{"compound": "WCs2O2S2", "space_group": "C2/c, No. 15", "system": "-0.75% (001) biaxial strain", "method": "DFT-HSE06", "calculated lowest direct bandgap [eV]": 3.827}
{"compound": "Ti3C2N", "space_group": "P-3m1", "system": "on the lattice of Zr3C2N", "method": "DFT-HSE06", "mean density of states in a window of roughly ±0.2 eV centred on EF [states/eV per atom]": 0.224}
{"compound": "SnAg2STe2", "space_group": "Cmc2_1, No. 36", "method": "DFT-PBEsol", "min. optical phonon freq. at Γ (imag. as negative) [cm-1]": 24.72, "lattice thermal conductivity at 300 K, averaged over x, y and z [W/m·K]": 0.922, "average lattice thermal conductivity of the isotopically pure crystal at 300 K [W/m·K]": 0.925}
{"compound": "TaV2WC4", "space_group": "R3m, No. 160", "method": "PET-OMat-S (machine-learned potential)", "Hill-averaged shear modulus GH [GPa]": 175.2, "E_Hill [GPa]": 437.6, "C11 [GPa]": 522.0, "C12 [GPa]": 168.4, "C13 [GPa]": 187.0, "C33 [GPa]": 489.0}